LaCoGe (P4/nmm), double counting: fixed, kelvin: 600 by PBEsol+DMFT at 600 K with a fixed double counting, paramagnetic -> charge gap of the paramagnetic DMFT solution 0.0 eV, mass renormalisation factor within DMFT 2.1, DMFT electronic specific heat coefficient per formula unit 20.3 mJ/(mol K²), DMFT long-time local moment along one axis in the paramagnetic state, maximum over sites 0.6 Bohr magnetons, largest DMFT instantaneous on-site magnetic moment (z component) 1.53 Bohr magnetons
AgNiF3 (C2/m) by r2SCAN+U -> mass per unit volume 5.70 g/cm3, decomposition energy (negative if stable) 47 meV per atom
MnPO4 (C2/c) by r2SCAN+U+rVV10 -> calculated E_gap 1.5 eV
CsHoTe2 (I-42d) by PBE -> heat of formation -1.2 eV/atom
ThFe2Si2 (I4/mmm), no spin by r2SCAN -> atomic volume 16 A^3/atom
K3La3Te2S4 (R-3m) by r2SCAN+rVV10 -> magnetic moment per atom 0.0 μ_B/atom
VFeB2 (Amm2) by r2SCAN -> largest atom-resolved magnetic moment 2.02 Bohr magnetons, μ_0M 0.74 T, modulus of the electron spin polarization P(E_F) 8 %, lowest energy among non-FM spin configurations, referenced to FM 14 meV per magnetic atom
RbGaBr3 (Fm-3m) by HSE06 -> calculated direct gap E_g^dir 1.73 eV